Crystal & Space group & Method & Net moment [μB per atom] \\
\hline
K3TlNp2O9 & P-3m1 & r2SCAN meta-GGA & 0.00 \\
Bi$_{2}$CuF$_{12}$ & P$\bar{1}$ & r2SCAN+U+rVV10 & 0.00 \\
Y$_{4}$PdIn & F$\bar{4}$3m & r2SCAN meta-GGA & 0.10 \\
NaCaFe2Cl8 & P-1 & r2SCAN+U+rVV10 & 0.00 \\
K$_{3}$Mn$_{2}$Br$_{2}$Cl$_{5}$ & I4/mmm & r2SCAN+U+rVV10 & 0.00 \\
GdNi$_{2}$Ir$_{3}$ & P6/mmm & r2SCAN meta-GGA & 1.14 \\
Zr$_{2}$RhPt$_{9}$ & P4/mmm & r2SCAN meta-GGA & 0.00 \\
GdY$_{3}$Ag$_{4}$ & P4/mmm & r2SCAN meta-GGA & 0.00 \\
Li$_{2}$CoSnO$_{4}$ & P2/m & r2SCAN+U & 0.00 \\
Rb$_{2}$CuCl$_{2}$F$_{4}$ & I4/mmm & r2SCAN meta-GGA & 0.00 \\
SrLa3Zn4 & P4/mmm & r2SCAN meta-GGA & 0.04 \\
scheelite-type CsRuO4 & I41/a & r2SCAN meta-GGA & 0.00 \\
Co$_{2}$RuGaC & P4/mmm & r2SCAN meta-GGA & 0.00 \\
Ba3CuSb2O9 & Cc & r2SCAN+U & 0.00 \\
Ti$_{5}$In$_{2}$Ga & I4/mmm & r2SCAN meta-GGA & 0.00 \\
Ca$_{3}$Fe$_{7}$Si$_{6}$O$_{24}$ & P1 & r2SCAN+U & 0.12 \\
InCrBr2F & P4/mmm & r2SCAN+U+rVV10 & 0.00 \\
Mg$_{2}$NiAg & P4/mmm & r2SCAN meta-GGA & 0.00 \\
Ca$_{4}$Fe$_{3}$CrO$_{10}$ & P2$_{1}$/c & r2SCAN+U & 0.00 \\
Pt2AlO6 & Pnnm & r2SCAN meta-GGA & 0.11 \\
MgNb$_{2}$Co$_{2}$ & P4/mbm & r2SCAN meta-GGA & 0.00 \\
ScMnNi & Imma & r2SCAN meta-GGA & 1.00 \\
MnHfCl$_{6}$ & R$\bar{3}$ & r2SCAN+U+rVV10 & 0.00 \\
Mg2MnAu9 & P4/mmm & r2SCAN meta-GGA & 0.00 \\
HfCr$_{6}$Ga$_{6}$ & Imm2 & r2SCAN meta-GGA & 0.00 \\
Zr$_{6}$MnP$_{2}$ & P$\bar{6}$2m & r2SCAN meta-GGA & 0.00 \\
Ni$_{2}$Rh$_{5}$Pt$_{2}$ & C2/m & r2SCAN meta-GGA & 0.67 \\
Sc$_{5}$Se$_{2}$ & C2/c & r2SCAN meta-GGA & 0.00 \\
Nb$_{2}$VPt & P4$_{2}$/mmc & r2SCAN meta-GGA & 0.00 \\
CoRhSe$_{4}$ & P2/m & r2SCAN+rVV10 & 0.00 \\
Cu2GaAlO2(AsO4)2 & P21 & r2SCAN meta-GGA & 0.00 \\
ZnCoP$_{2}$O$_{7}$ & P2$_{1}$/c & r2SCAN+U & 0.00 \\